Task: estimate the HSE06 on r²SCAN geometries result for a Zn atom (neighbours O at 1.88, 1.96 and 2.08 Å; nearest metal Ga at 2.58 Å; 2.09 Å from the defect) at an O vacancy (charge +1; the missing O was bonded to 2 Ga and 1 Zn; nearest metals Ga at 1.5 Å, Ga at 2.0 Å, Zn at 2.1 Å, Ga at 3.3 Å and Ga at 3.4 Å) in non-crystalline Ga-Zn oxide of metal composition Ga:Zn = 1:1 (remark: not checked against measurements; a learned potential made the glass; the isotropic part lacks core polarization; this form is never the stable one in HSE06).
Answer: zinc-67 isotropic hyperfine constant 222 MHz, principal ⁶⁷Zn hyperfine coupling constant of smallest magnitude 207 MHz, zinc-67 principal hyperfine parameter A of intermediate magnitude 211 MHz and ⁶⁷Zn HFC tensor principal value of greatest magnitude 248 MHz

Q: What does transition-state theory on ωB97M-V//r²SCAN+rVV10 give for the reaction [C2H5S]* + HfCp(NMe2)3 → NMe2* + [C2H5S]Hf(C5H5)(NMe2)2 (HfCp(NMe2)3 = (cyclopentadienyl)tris(dimethylamido)hafnium) at a full inhibitor layer of ethanethiol (bound by EtSH + OH* → C2H5S* + H2O; 3.3 per nm²), less one molecule per cell, on non-crystalline HfO2 with 6.7 surface OH groups per square nanometer (1.19 nm² cell, gas at 10 Pa) (remark: not checked against measurements; a lower path may exist; from a constrained structure, not a true saddle; one patch of a glass that a learned potential made; the products lie above the transition state; with estimated vibrations)?
A: The Arrhenius activation energy Ea with the adsorbed state as initial state, T = 250 °C is 0.99 eV, the log10(k/s⁻¹) from the adsorbed state at 250 °C is -1.4, the log10 of the reverse rate constant in s⁻¹ at 250 °C is 6.0 and the base-10 logarithm of the reactive sticking coefficient, 250 °C is -8.2.

Q: What does r2SCAN give for N adatom on bcc Mo(211), one per surface cell (146 Å² surface cell) (remark: not checked against measurements)?
A: The k∥-conserving fraction of electron reflection is 0.70 and the fraction of electrons undergoing interband reflection is 0.26.

Q: What does LAK give for Ge1 Ir1 Y1 (#62) (r2SCAN structure, axes b < a < c)?
A: The ballistic conductance per unit area across the (111) plane is 0.262 ×10¹⁵ S/m².

Task: estimate the transition-state theory on optB88-vdW//r²SCAN+rVV10 result for bis(cyclopentadienyl)ruthenium adsorbed on a full inhibitor layer of bis(dimethylamino)dimethylsilane (bound by SiMe2(NMe2)2 → SiC4H12N* + C2H6N*; 1.1 per nm²), less one molecule per cell, on bare TiN(100) (1.78 nm² cell, gas at 10 Pa) (remark: not checked against measurements; with estimated vibrations).
Answer: log10(θ) at adsorption-desorption equilibrium for the intact molecule, 250 °C, reactions ignored -4.7

Task: estimate the r2SCAN result for an O atom (bonded to 4 In; 3.95 Å from the defect) at an O vacancy holding one H (charge -1; as H on metal; the missing O was bonded to 1 In, 1 Ga and 2 Zn; nearest metals Ga at 1.7 Å, Zn at 2.1 Å, In at 2.5 Å, Zn at 2.9 Å and Zn at 3.5 Å) in amorphous phase of In-Ga-Zn-O with 4:2:3 cation stoichiometry (remark: not checked against measurements; a learned potential made the glass; it may ionize in a larger cell; metals trap two of the electrons, and in HSE06 such forms are almost never as stable as charge +1; without the cell's charged background, about 0.2 eV higher per unit of positive charge; with the core hole its sign may differ).
Answer: O 1s binding energy shift without final-state effects, relative to the O average in the defect-free film -0.44 eV and ΔEB(O 1s, initial state) with respect to the same site in the defect-free cell 0.02 eV

Q: What does HSE06 on r²SCAN+rVV10 geometries give for P21/c ZrO2 co-doped with 6.25% Y and 3.12% Si on the cation sublattice, charge-compensated by vacancies on 1.56% of O sites (stress-free, one quasi-random Zr29Y2SiO63 cell) (remark: not checked against measurements)?
A: The calculated band gap (counting any defect levels) is 5.28 eV.

Q: What does RPBE//rev-vdW-DF2 give for a (201)-oriented nickel monosilicide surface (#62) (outer planes as cut: Si/Ni/Si/Ni at depths of 0.0/0.4/0.5/0.6 Å, axes: 5.2 × 3.4 × 5.6 Å) (remark: not checked against measurements)?
A: The E_surf is 1.91 J m⁻².

Q: What does HSE06 on r²SCAN geometries give for aluminum hopping between interstitial positions in titanium carbosilicide (#194) (remark: not checked against measurements; a lower, disordered structure isn't counted; a hybrid on so coarse a k-mesh is unreliable in a metal)?
A: The migration barrier within the (001) plane is 0.13 eV.

Q: What does r²SCAN+rVV10 give for AlMe2Cl adsorbed on bare bixbyite In2O3(111) (coverage 0.56 per nm², intact) (remark: not checked against measurements)?
A: The adsorption energy relative to half a free dimethylaluminium chloride molecule, [AlMe2Cl]2 is -2.38 eV.

Task: estimate the PBE0-D3(BJ)//ωB97X-D3(BJ) result for the WF⁺ + H + 2e⁻ channel in electron ionization of gaseous WHF (remark: not checked against measurements).
Answer: thermochemical threshold at 0 K 11.07 eV

Task: estimate the r²SCAN-D4//rev-vdW-DF2 result for gaseous Al2(OtBu)6 in the saturated vapor over solid Al2(OtBu)6 (molecular crystal, space group P-1, 1 formula unit per primitive cell, hypothetical packing copied from the In analogue, an ordered model of a disordered crystal) (remark: the same calculation in rev-vdW-DF2 missed its lab check on differences between like compounds; melting and decomposition are ignored; this method overstates metal-organics' vapor pressures, on average over tenfold).
Answer: equilibrium mole fraction at the temperature corresponding to a vapor pressure of 1 mmHg 1

Task: estimate the RPBE on rescaled r²SCAN geometries result for a free-standing (110) slab, 1.48 nm thick, of Al1 Ir1 (#221) (7 atomic layers, 300 K, current along [001]) (remark: not checked against measurements).
Answer: width-normalised Sharvin conductance GSh/W 11.3 G₀/nm, area-specific ballistic conductance G_bal/A 0.583 ×10¹⁵ S/m², conductance per unit cross section relative to bulk in the ballistic limit 1.69 and fraction of bulk conductivity at the same constant scattering time 1.46

Task: estimate the r²SCAN + a Boltzmann size-effect model result for L12 NbRh3 ((110) top surface, current in that plane and perpendicular to [001], single crystal with fully diffuse surfaces) (remark: not checked against measurements; its bulk resistivity comes from a calculation that missed its lab check).
Answer: resistivity at 295 K for a film thickness of 5 nm 16.9 μΩ cm, resistivity at 295 K for a film thickness of 10 nm 13.2 μΩ cm and resistivity at 295 K for a film thickness of 20 nm 11.0 μΩ cm

Q: What does r²SCAN ΔSCF on r²SCAN+rVV10 geometries give for a surface O atom (bonded to Cl of the adsorbate; accepting an H bond from O; 0.3 Å below the adsorbate-free surface's top heavy atom) beside reacted ClF3 (split into ClFO (with O from the slab, with no bond to the surface) and 2 × F (on Al)) on non-crystalline Al2O3 carrying 7.2 OH per nm² of surface (coverage 0.90 per nm²) (remark: its lab check passed, but had no case like this; one small patch, and a learned potential made the glass; the surface is metastable, as it has a lower form; other products may be lower)?
A: The ΔBE_initial(O 1s) vs. substrate peak is 2.26 eV.

Task: estimate the DLPNO-CCSD(T)/CBS//B3LYP-D4 plus ωB97M-V/SMD solvation with no outer waters and a literature proton hydration energy result for the formation of [MoO3(H3SiO4)]⁻ from [MoO2(H3SiO4)(OH)(H2O)2] in aqueous solution with release of 2 H2O and one H⁺ (ligand, in any protonation state: silicate) (remark: the same calculation in ωB97M-V/SMD missed its lab check; the method's mean absolute error on like measurements is 4.4 log units).
Answer: pK_a at 25 °C -2.2

Task: estimate the HSE06 result for an arsenic substitutional on oxygen in disilicon dinitride oxide (#36) (remark: not checked against measurements).
Answer: upper limit of the stable charge-state range 3 e and minimum stable charge q_min -1 e

Task: estimate the HSE06 result for an O dangling bond (backed by one Si) with added H near the interface of SiO2 on Si(001) (model 2) (3.8 Å into the amorphous SiO2 from interface 2) (remark: one site in one model; its depth differs with its charge; a lower structure may be missing; this method missed its lab check).
Answer: binding energy (positive if bound) relative to interstitial H 5.3 Å into the amorphous SiO2 (Fermi level at the VBM of Si) 3.62 eV, binding energy (positive if bound) relative to interstitial H 5.3 Å into the amorphous SiO2 (Fermi level at mid-gap of Si) 3.62 eV and binding energy (positive if bound) relative to interstitial H 5.3 Å into the amorphous SiO2 (Fermi level at the CBM of Si) 3.26 eV

Task: estimate the ωB97M-V/SMD//B3LYP-D4 with 12 explicit outer waters plus a DLPNO-CCSD(T) correction found without them result for [Pt(OH)3(H2O)]⁻ = [Pt(OH)4]²⁻ + H⁺ (aqueous) (remark: the same calculation in ωB97M-V/SMD missed its lab check; the method's mean absolute error on like measurements is 1.9 log units).
Answer: pK_a at 25 °C 10.4

Q: What does HSE06 on r²SCAN geometries give for an In atom (neighbours O at 2.18, 2.19, 2.21, 2.24 and 2.26 Å; nearest metal Zn at 3.16 Å; 4.48 Å from the defect) at interstitial H (charge 0; as H on metal; nearest metals Zn at 1.8 Å, Zn at 1.8 Å, Zn at 1.8 Å, In at 2.9 Å and Zn at 3.3 Å) in amorphous phase of In-Ga-Zn-O with 5:1:6 cation stoichiometry (remark: a learned potential made the glass; the structure isn't a minimum in HSE06; this method's Ga and In couplings were 30 to 70% too small in two measured radicals; the isotropic part lacks core polarization; this form is never the stable one in HSE06)?
A: The Fermi contact term for ¹¹⁵In is -77.4 MHz, the ¹¹⁵In hyperfine coupling tensor principal component (smallest in magnitude) is -74.1 MHz, the principal ¹¹⁵In hyperfine coupling constant of intermediate magnitude is -78.8 MHz and the largest-magnitude principal value of the ¹¹⁵In hyperfine tensor is -79.2 MHz.

Q: What does rev-vdW-DF2//r²SCAN+rVV10 give for the reaction Ga* + 3 F* + 2 SiCl4(g) → Ga vacancy + GaFCl2(g) + 2 SiFCl3(g) at a top Ga atom (originally bonded to 6 F) on six-coordinated surface site of GaF3(01-12) (2.01 nm² cell) (remark: r2SCAN+rVV10 missed its lab check on which materials etch)?
A: The overall ΔE per removed atom is 1.90 eV.

Task: estimate the r²SCAN ΔSCF on HSE06 geometries result for an Al atom (bonded to 5 O at 1.76 to 1.90 Å; 4.4 Å from the defect's centre; 0.3 Å into the amorphous Al2O3 from the interface) at interstitial H (charge +1; 1.6 Å into the amorphous Al2O3 from the interface) in a stack of a-ZrO2/a-Al2O3 stack (remark: atoms' shifts narrowly missed their lab check; one small model of the interface; the frozen core made Al's shifts 12% off in test molecules).
Answer: Al 2p BE shift (reference: mean peak position inside the amorphous Al2O3, defect absent) -0.49 eV

Task: estimate the HSE06 result for Ge-doped monoclinic ZrO2 (P21/c) with 12.5% of cation sites substituted (stress-free, one quasi-random Zr28Ge4O64 cell) (remark: not checked against measurements; the monoclinic phase is strongly distorted).
Answer: calculated band gap (counting any defect levels) 5.18 eV

Task: estimate the r2SCAN result for Mg1 Ni6 Si6 (#191) (r2SCAN structure).
Answer: (ρ₀λ)_a, constant mean free path 23.7 ×10⁻¹⁶ Ω m², ρλ along the c axis at constant λ 8.42 ×10⁻¹⁶ Ω m² and ρλ product (constant mean free path, from the direction-averaged conductivity) 14.8 ×10⁻¹⁶ Ω m²